DFT results

formula; space group; system; functional; remark; displacement of the As atom from the lattice site (charge +7) [Å]
anatase titanium dioxide; #141; As(O) center; DFT-HSE06; this charge state isn't settled; 2.34